Calculated properties

| Formula | Symmetry | System | Method | Remark | Result |
|---|---|---|---|---|---|
| Zr₃Te | - | (110)-oriented film, roughly 10 Å in thickness, outermost Te sites occupied by S | HISS | - | computed band gap 0.0 eV |
| Y₂WO₆ (yttrium oxytungstate) | P4₂/mnm | Ca incorporated on the Y sublattice (Ca(Y)), 1 out of 8 | WC | doubtful | net spin moment of the cell 0.158 μB; largest spin moment on one atom 0.022 μB |
| CuBC₄N₄ (copper(I) tetracyanoborate) | P4̄3m | Sc incorporated on the Cu sublattice (Sc(Cu)), 1 out of 4 | RS-DDH | - | computed widest gap near the Fermi level 3.507 eV; computed gap between filled and empty levels 1.897 eV; net spin moment of the cell 2 μB; largest spin moment on one atom 0.614 μB |
| ScAgP2O7 | C2 | As substituting for P, 1 in 6 | DFT-LDA | doubtful: it includes the strain energy of another functional's geometry | substitution energy 4.4 eV |
| Y2Pt | Pnma | (001) surface, 17.4 Å film | DFT (PBEsol) | - | density of states within about 0.4 eV of the Fermi level 0.958 states/eV per atom |
| Ag₃Br₂Cl₂ | P1̄ | (110) slab, slab thickness = 9.2 Å | DFT (PBEsol) | - | work function 6.1 eV |
| TaNb₂Mo₃ | Amm2 | (010) slab, slab thickness = 9.6 Å | r2SCAN meta-GGA | - | work function 3.8 eV |
| Mg₂Zr₃Pd₃ | P6₃/mcm | neutral Zr-on-Mg antisite (Zr(Mg)), simulation box of 32 atoms | DFT (PBEsol) | - | density of states within about 0.4 eV of the Fermi level 0.877 states/eV per atom |
| Ti2InN | P63/mmc | - | DFT-LDA | doubtful: it includes the strain energy of another functional's geometry | formation energy -1.5 eV per atom |
| CrMoF6 | R-3 | neutral Mo vacancy, 32-atom cell | r2SCAN meta-GGA | - | mean outward shift of the defect site's first shell of neighbours 0.193 Å; largest shift of a host atom 0.194 Å |
| Ru₄Rh₅ | I4/mmm | neutral O interstitial (Oᵢ), simulation box of 27 atoms | MS2 | - | density of states within about 0.4 eV of the Fermi level 0.895 states/eV per atom |
| Sc₁₃WSi₁₄ | C2 | - | r2SCAN meta-GGA | - | lattice constant a 13.85 Å; lattice constant b 9.816 Å; lattice constant c 8.650 Å |
| Sc₂Se₃ (scandium(III) selenide) | P3̄m1 | two-dimensional crystal, 1-layer slab | rev-vdW-DF2 | - | ionization potential 6.4 eV |
| WMoS2Te2 | R3m | N substituting for S (next to 3 Mo), 1 in 8 | mBEEF | doubtful: it includes the strain energy of another functional's geometry | substitution energy 1.6 eV |
| Sn3AsTe2 | P-1 | P substituting for Te, 1 in 12 | DFT (PBEsol) | - | density of states within about 0.4 eV of the Fermi level 0.468 states/eV per atom |
| Ni₂CuIn | I4̄m2 | (100) slab, slab thickness = 3.7 Å | r2SCAN meta-GGA | - | work function 4.4 eV |